Calculated properties

* Fe in Im-3m, cleavage through a sheet of interstitial H in the (110) plane, 4.55 H per nm² or 1 per 4 primitive cells of the plane, neutral cell, cut between atomic planes 1.97 Å apart: RPBE on rescaled PBEsol geometries relaxed ΔW_sep per H atom (bulk-to-surface E_seg, negative if embrittling) -0.88 eV, relative shift of the relaxed separation work from the pure-crystal value -13.8 %
* niobium metal in Im-3m, decohesion at a (110) layer of interstitial hydrogen atoms, 3.24 H per nm² or 1 per 4 primitive cells of the plane, neutral cell, cut between atomic planes 2.34 Å apart: r²SCAN relaxed ΔW_sep per H atom (bulk-to-surface E_seg, negative if embrittling) -0.52 eV, relative shift of the relaxed separation work from the pure-crystal value -6.1 %